Simulation summary

compound, symmetry, case, theory, remark, electron affinity [eV], lab value
(10-11)-oriented SrZnNiF6 surface, "P-31c, trigonal", "outermost layer F, subsurface SrF (out of SrF2) and Zn, from the bulk band edges", r2SCAN+U, -, 1.97, -
(10-1)-oriented lithium periodate surface, "P2_1/c, monoclinic", "outermost layer half a layer of O, subsurface half a layer of O, O, O, I, 2 Li, I, O, O, 2 O, 2 O and O, from the bulk band edges", r2SCAN, -, 6.45, -
(100)-oriented RbNaO surface, "P4/nmm, tetragonal", "outermost layer RbNaO, subsurface RbNaO, from the bulk band edges", HSE06, -, -0.43, -
(011)-oriented K2NaGaP2 surface, "Ibam, orthorhombic", "outermost layer P, subsurface K, from the bulk band edges", r2SCAN+rVV10, -, 2.15, -
(010)-oriented antimony oxychloride surface, "P2_1/c, monoclinic", "outermost layer Sb, subsurface O, from the bulk band edges", HSE06, -, 2.68, -
(0001)-oriented manganese bismuth telluride surface, "R-3m, rhombohedral", "outermost layer Te, subsurface Bi, from the bulk band edges", r2SCAN+rVV10, -, 4.03, -
half-Heusler ScPdSb, F-43m, "(100) surface, ending in half a plane of Pd over ScSb, from the bulk band edges", r2SCAN, -, 3.50, -
(101)-oriented tetragonal yttrium oxyfluoride surface, -, "outermost layer OF, subsurface Y, from the bulk band edges", HSE06, -, 0.51, -
(101)-oriented La3Gd5O12 surface, "I2_12_12_1, orthorhombic", "outermost layer GdO, subsurface O and Gd2O2, from the bulk band edges", HSE06, -, 0.35, -
(010)-oriented double perovskite Sr2HoRuO6 surface, -, "outermost layer O, subsurface O and Sr, from the bulk band edges", HSE06, 4f levels left out, 4.22, -
(111)-oriented beta-manganese pyrovanadate surface, "C2/m, monoclinic", "outermost layer O, subsurface O, from the bulk band edges", HSE06, -, 5.07, "Mn2V2O7 (phase not stated): electron affinity 3.9 eV (intrinsically n-doped film, UPS and optical gap)"
(10-11)-oriented Ba3SrBiO6 surface, "R-3, rhombohedral", "outermost layer half a layer of Bi, subsurface O and BaO, from the bulk band edges", HSE06, -, 1.86, -
BiCuOSe, P4/nmm, "(100) surface, ending in BiCuOSe over BiCuOSe, from the bulk band edges", HSE06, -, 3.51, -
(010)-oriented orthorhombic tungsten trioxide surface, "Pbcn, orthorhombic", "outermost layer O, subsurface WO, from the bulk band edges", HSE06, -, 6.23, WO3 (P21/c): electron affinity 6.4 eV
Sr4BiPO, I4mm, "(110) surface, ending in half a plane of Sr over Sr2BiPO, from the bulk band edges", r2SCAN+rVV10, -, 1.06, -
(010)-oriented Sr2TmSbO6 surface, "P2_1/c, monoclinic", "outermost layer O, subsurface O and SrO, from the bulk band edges", HSE06, 4f levels left out, 1.76, -
Ag3PO4, P-43n, "(100) surface, ending in half a plane of Ag over 2 O, from the bulk band edges", HSE06, -, 4.92, -
(100)-oriented Y2Cu2O5 surface, "Pna2_1, orthorhombic", "outermost layer half a layer of O, subsurface Cu, Y, half a layer of O and O, from the bulk band edges", HSE06, -, 3.00, -
(010)-oriented La5Gd3O12 surface, "P1, triclinic", "outermost layer GdO3, subsurface La, from the bulk band edges", r2SCAN, -, 0.53, -
mullite-type PbAlO(BO3), -, "(001) face, outermost layer O, subsurface Pb, B, 2 O, O and 2 Al, from the bulk band edges", HSE06, -, 3.64, -
(110)-oriented Ca2MnTa2O8 surface, "C2/c, monoclinic", "outermost layer CaO, subsurface O, from the bulk band edges", HSE06, -, 0.07, -
(02-21)-oriented Rb3H6TeO6Cl3 surface, "R-3c, rhombohedral", "outermost layer H, subsurface O, H (out of HCl), HO2 (out of RbHO2) and Te, from the bulk band edges", HSE06, -, 2.21, -
(10-2)-oriented Ge3F8 surface, "P2_1/c, monoclinic", "outermost layer GeF, subsurface F, from the bulk band edges", HSE06, -, 2.21, -
(10-1)-oriented yttrium pentaphosphide surface, "P2_1/m, monoclinic", "outermost layer 2 P, subsurface YP2, from the bulk band edges", HSE06, -, 5.38, -
Ca3Ga2O6, I4/mmm, "(001) surface, ending in O over Ca, from the bulk band edges", HSE06, -, 2.33, -
(111)-oriented half-Heusler TiPtSn surface, -, "outermost layer Sn, subsurface Pt, from the bulk band edges", r2SCAN, -, 3.51, -
(10-1)-oriented double perovskite Sr2CaWO6 surface, "P2_1/c, monoclinic", "outermost layer O, subsurface O, from the bulk band edges", r2SCAN, -, 2.45, -
(101)-oriented melilite Sr2CoSi2O7 surface, -, "outermost layer O (out of 3 O), subsurface Sr, 2 O (out of 3 O) and Si, from the bulk band edges", r2SCAN+U, -, 1.17, -
(001)-oriented CaCuP4O12 surface, "C2/c, monoclinic", "outermost layer 2 O, subsurface O, from the bulk band edges", r2SCAN, -, 7.02, -
(010)-oriented (H3O)Al(H5O2)F5·2H2O surface, "Pc, monoclinic", "outermost layer half a layer of H4F2, subsurface 2 H, from the bulk band edges", HSE06, -, 1.15, -
(100)-oriented ordered Mg0.75Zn0.25Se surface, "P-43m, cubic", "outermost layer half a layer of Mg, subsurface 2 Se, from the bulk band edges", r2SCAN+rVV10, -, 3.26, -
(100)-oriented Na2Mg2FeH8 surface, "Pbam, orthorhombic", "outermost layer 2 H, subsurface H, from the bulk band edges", r2SCAN, -, 1.98, -